Compound, Case, Method, Remark, Result
polar orthorhombic (Pca21) ZrO2 with Ce on 12.5% of the cation sites, "(001) film at +2% biaxial strain, one quasi-random Zr28Ce4O64 cell, uniform polarization reversal with the polar and spacer layers swapping roles", PBEsol, not checked against measurements, activation barrier for ferroelectric switching 14.4 meV per formula unit; energy difference between the reversed and initial states at fixed dopant positions 3.5 meV per formula unit; P_sp (half the switching charge along c) 40.9 μC/cm2
polar orthorhombic (Pca21) ZrO2 with Ti on 12.5% of the cation sites, "(111) film at -2% biaxial strain, one quasi-random Zr28Ti4O64 cell, uniform polarization reversal with the polar and spacer layers swapping roles", LDA, not checked against measurements, activation barrier for ferroelectric switching 34.2 meV per formula unit; energy difference between the reversed and initial states at fixed dopant positions -0.1 meV per formula unit; P_sp (half the switching charge along c) 63.4 μC/cm2
polar orthorhombic (Pca21) Hf0.5Zr0.5O2 with Ba on 3.12% of the cation sites and compensating vacancies on 1.56% of the O sites, "(001) film at +1% biaxial strain, one quasi-random Zr16Hf15BaO63 cell, uniform polarization reversal with oxygen crossing the cation planes, through Pbcm", r2SCAN, not checked against measurements, activation barrier for ferroelectric switching 161.8 meV per formula unit; energy difference between the reversed and initial states at fixed dopant positions 0.9 meV per formula unit; P_sp (half the switching charge along c) 67.3 μC/cm2
w-ZnO with 4.17% Ga and 2.08% compensating vacancies on the cation sublattice, "stress-free, one quasi-random Zn45Ga2O48 cell, uniform polarization reversal through the layered hexagonal structure", HSE06 on r2SCAN+rVV10 geometries, not checked against measurements, activation barrier for ferroelectric switching 115.9 meV per formula unit